[PBE] NbP (space group P-6m2, No. 187): volume = 16.0 Å³ per atom
[PBEsol] Ce2HfO6 (space group P-3m1): enthalpy of formation = -3.47 eV/atom
[mBJ] Bi2Ga2Al2S9 (space group Pbam, No. 55): calculated energy gap = 2.02 eV
[PW91] ordered ZnS0.5Se0.5 (space group R3m, No. 160), +2.4% uniaxial strain along [0001], other dimensions held: calculated direct band gap = 1.186 eV
[PET-OMat-S (machine-learned potential)] Ta2O5 (space group Pmmn), +1.5% biaxial strain in the (001) plane (remark: doubtful: the result may have an error that comes from the set-up or the analysis; without LO-TO splitting): highest-frequency Γ mode without LO–TO splitting = 769 cm^-1
[GW (G0W0 from PBE)] zinc-blende GaP (space group F-43m): calculated direct band gap = 2.331 eV; vs experiment: smallest direct gap 2.78 eV (298 K, at zone centre)
[AM05] ordered Ba0.5Sr0.5O (space group R-3m, No. 166): volume = 19.1 Å³ per atom
[PBEsol] Ta6MnCoC8 (space group C2/m, No. 12): mean density of states in a window of roughly ±0.4 eV centred on E_F = 0.478 states/eV per atom
[PET-OMat-S (machine-learned potential)] RuNi2AgAl4 (space group R-3m, No. 166), +3.6% biaxial strain in the (0001) plane, other dimensions held: E_strain = 35.80 meV per atom, mean biaxial stress (tension positive) = 10.79 GPa
[LAK] In3Al2NSb4 (space group R3m): mean density of states in a window of roughly ±0.2 eV centred on E_F = 0.147 states/eV per atom
[LDA] TaNbO5 (space group Pm, No. 6), +2% uniaxial strain along [001], other dimensions held: E_strain = 5.664 meV per atom, uniaxial tensile stress (negative in compression) = 6.944 GPa
[LDA (VWN)] ordered Hg0.5Zn0.5S (space group P3m1, No. 156), -1.2% biaxial strain in the (0001) plane: calculated direct band gap = 0.249 eV
[LDA] Pb2ZrSnO6 (space group P4mm, No. 99), at 7.5 GPa: calculated energy gap = 2.33 eV
[PBEsol] HfPtSe2Te2, freestanding sheet: enthalpy of formation = -0.68 eV/atom
[GFN1-xTB (tight binding)] ordered W0.5Mo0.5S2 (space group P-6m2, No. 187), +2% uniaxial strain along [1-100], other dimensions held (remark: doubtful: it relaxed to a cell whose proportions differ from the given one's by over 8%): E_strain = 3.672 meV per atom, uniaxial tensile stress (negative in compression) = 3.318 GPa
[PBE] xenotime-type ScPO4, -1% biaxial strain in the (001) plane: static k value = 12.1